Q: What does transition-state theory on r2SCAN+rVV10 with PBEsol's prefactor give for a single Bi atom adsorbed at a close-packed step of Rh(100) (remark: this method missed its lab check on barriers; the program warned about an electronic state; the slab's magnetism may be an artefact)?
A: The terrace hopping rate per path at 25 °C is 0.0013 s⁻¹, the terrace hopping rate per path at 100 °C is 1.4 s⁻¹, the terrace hopping rate per path at 250 °C is 4200 s⁻¹ and the terrace hopping rate per path at 400 °C is 350000 s⁻¹.

Q: What does transition-state theory on PBEsol with r2SCAN+rVV10's prefactor give for a single Al adatom at an A step (with a square microfacet), with Zn in every second site of its edge, of Al(111) (remark: the same calculation in r2SCAN+rVV10 missed its lab check on barriers; the adatom is metastable, as it's lower once it enters or rearranges the surface; the added element's arrangement is assumed; only a scale, as the barrier is under 3 kT)?
A: The terrace hopping rate per path at 25 °C is 9.3e+11 s⁻¹, the terrace hopping rate per path at 100 °C is 1.2e+12 s⁻¹, the terrace hopping rate per path at 250 °C is 1.5e+12 s⁻¹ and the terrace hopping rate per path at 400 °C is 1.7e+12 s⁻¹.

Q: What does transition-state theory on PBEsol give for a single Bi adatom at a type-A step edge (square microfacet) of Ru(0001) (remark: the same calculation in r2SCAN+rVV10 missed its lab check on barriers)?
A: The terrace hopping rate per path at 25 °C is 5.1e+09 s⁻¹, the terrace hopping rate per path at 100 °C is 1.5e+10 s⁻¹ and the terrace hopping rate per path at 250 °C is 5.3e+10 s⁻¹.

Q: What does transition-state theory on r2SCAN+rVV10 with PBEsol's prefactor give for a single Ag adatom at a type-A step edge (square microfacet) of Hf(0001) (remark: this method missed its lab check on barriers; the slab's magnetism may be an artefact)?
A: The terrace hopping rate per path at 25 °C is 8.6e+09 s⁻¹ and the terrace hopping rate per path at 100 °C is 2.4e+10 s⁻¹.

Q: What does transition-state theory on RPBE with r2SCAN+rVV10's prefactor give for a single Fe adatom at a type-A step edge (square microfacet) of Au(111) (remark: the same calculation in r2SCAN+rVV10 missed its lab check on barriers; the adatom is metastable, as it's lower once it enters or rearranges the surface)?
A: The terrace hopping rate per path at 25 °C is 2e+10 s⁻¹ and the terrace hopping rate per path at 100 °C is 5.1e+10 s⁻¹.

Q: What does transition-state theory on r2SCAN+rVV10 with RPBE's prefactor give for an individual Ta adatom at the Co(0001) B-step with triangular microfacets (remark: this method missed its lab check on barriers)?
A: The terrace hopping rate per path at 25 °C is 2.1e+08 s⁻¹, the terrace hopping rate per path at 100 °C is 1.3e+09 s⁻¹, the terrace hopping rate per path at 250 °C is 1.1e+10 s⁻¹ and the terrace hopping rate per path at 400 °C is 3.4e+10 s⁻¹.

Task: estimate the transition-state theory on r2SCAN+rVV10 result for an individual Mn adatom at the Mg(0001) B-step with triangular microfacets (remark: this method missed its lab check on barriers; only a scale, as the barrier is under 3 kT).
Answer: terrace hopping rate per path at 25 °C 4.9e+11 s⁻¹, terrace hopping rate per path at 100 °C 5.7e+11 s⁻¹, terrace hopping rate per path at 250 °C 6.8e+11 s⁻¹ and terrace hopping rate per path at 400 °C 7.4e+11 s⁻¹

Task: estimate the transition-state theory on RPBE with r2SCAN+rVV10's prefactor result for a single Fe adatom at an A step (with a square microfacet) of Re(0001) (remark: the same calculation in r2SCAN+rVV10 missed its lab check on barriers).
Answer: terrace hopping rate per path at 25 °C 8.9e+07 s⁻¹, terrace hopping rate per path at 100 °C 7.1e+08 s⁻¹, terrace hopping rate per path at 250 °C 7.6e+09 s⁻¹ and terrace hopping rate per path at 400 °C 2.8e+10 s⁻¹

Task: estimate the transition-state theory on PBEsol result for a single Ru adatom at a close-packed step of Nb(110) (remark: the same calculation in r2SCAN+rVV10 missed its lab check on barriers; the adatom is metastable, as it's lower once it enters or rearranges the surface).
Answer: terrace hopping rate per path at 25 °C 41000 s⁻¹, terrace hopping rate per path at 100 °C 1.4e+06 s⁻¹, terrace hopping rate per path at 250 °C 7.4e+07 s⁻¹ and terrace hopping rate per path at 400 °C 6.8e+08 s⁻¹

Q: What does transition-state theory on RPBE with r2SCAN+rVV10's prefactor give for a single Sn adatom at a close-packed step of Ag(100) (remark: the same calculation in r2SCAN+rVV10 missed its lab check on barriers)?
A: The terrace hopping rate per path at 25 °C is 750 s⁻¹, the terrace hopping rate per path at 100 °C is 60000 s⁻¹, the terrace hopping rate per path at 250 °C is 9e+06 s⁻¹ and the terrace hopping rate per path at 400 °C is 1.4e+08 s⁻¹.

Task: estimate the transition-state theory on r2SCAN+rVV10 with PBEsol's prefactor result for an individual Ag adatom at the Zr(0001) B-step with triangular microfacets (remark: this method missed its lab check on barriers; the slab's magnetism may be an artefact).
Answer: terrace hopping rate per path at 25 °C 4.8e+10 s⁻¹

Q: What does transition-state theory on PBEsol with r2SCAN+rVV10's prefactor give for a single Zn adatom at a type-A step edge (square microfacet) of Ir(111) (remark: the same calculation in r2SCAN+rVV10 missed its lab check on barriers; only a scale, as the barrier is under 3 kT)?
A: The terrace hopping rate per path at 250 °C is 1.2e+11 s⁻¹ and the terrace hopping rate per path at 400 °C is 2.2e+11 s⁻¹.

Q: What does transition-state theory on r2SCAN+rVV10 with PBEsol's prefactor give for a single Mn adatom at a B step (with a triangular microfacet) of Pd(111) (remark: this method missed its lab check on barriers; the slab's magnetism may be an artefact; only a scale, as the barrier is under 3 kT)?
A: The terrace hopping rate per path at 250 °C is 1.6e+11 s⁻¹ and the terrace hopping rate per path at 400 °C is 2.9e+11 s⁻¹.

Task: estimate the transition-state theory on RPBE result for a single Mg adatom at an A step (with a square microfacet) of Ni(111) (remark: the same calculation in r2SCAN+rVV10 missed its lab check on barriers; only a scale, as the barrier is under 3 kT).
Answer: terrace hopping rate per path at 25 °C 6.1e+11 s⁻¹, terrace hopping rate per path at 100 °C 7.7e+11 s⁻¹, terrace hopping rate per path at 250 °C 1e+12 s⁻¹ and terrace hopping rate per path at 400 °C 1.2e+12 s⁻¹

Q: What does transition-state theory on r2SCAN+rVV10 give for a single Pt adatom at an A step (with a square microfacet) of Os(0001) (remark: this method missed its lab check on barriers)?
A: The terrace hopping rate per path at 25 °C is 190000 s⁻¹, the terrace hopping rate per path at 100 °C is 5e+06 s⁻¹, the terrace hopping rate per path at 250 °C is 2.1e+08 s⁻¹ and the terrace hopping rate per path at 400 °C is 1.6e+09 s⁻¹.

Task: estimate the transition-state theory on r2SCAN+rVV10 result for a single Ta adatom at a type-A step edge (square microfacet) of Cu(111) (remark: this method missed its lab check on barriers; the adatom is metastable, as it's lower once it enters or rearranges the surface; functionals disagree on its spin).
Answer: terrace hopping rate per path at 25 °C 7.5e+10 s⁻¹

Task: estimate the transition-state theory on PBEsol result for a single Zn atom adsorbed at a close-packed step of Ta(110) (remark: the same calculation in r2SCAN+rVV10 missed its lab check on barriers).
Answer: terrace hopping rate per path at 25 °C 5.5e+08 s⁻¹, terrace hopping rate per path at 100 °C 2.6e+09 s⁻¹, terrace hopping rate per path at 250 °C 1.6e+10 s⁻¹ and terrace hopping rate per path at 400 °C 4.2e+10 s⁻¹

Q: What does transition-state theory on PBEsol with r2SCAN+rVV10's prefactor give for a single Au adatom at a type-A step edge (square microfacet) of Zn(0001) (remark: the same calculation in r2SCAN+rVV10 missed its lab check on barriers; only a scale, as the barrier is under 3 kT)?
A: The terrace hopping rate per path at 25 °C is 8.4e+10 s⁻¹, the terrace hopping rate per path at 100 °C is 1.5e+11 s⁻¹, the terrace hopping rate per path at 250 °C is 2.7e+11 s⁻¹ and the terrace hopping rate per path at 400 °C is 3.8e+11 s⁻¹.

Task: estimate the transition-state theory on r2SCAN+rVV10 with PBEsol's prefactor result for an individual Zr adatom at the Pt(111) B-step with triangular microfacets (remark: this method missed its lab check on barriers; the adatom is metastable, as it's lower once it enters or rearranges the surface; the slab's magnetism may be an artefact; only a scale, as the barrier is under 3 kT).
Answer: terrace hopping rate per path at 400 °C 1.5e+11 s⁻¹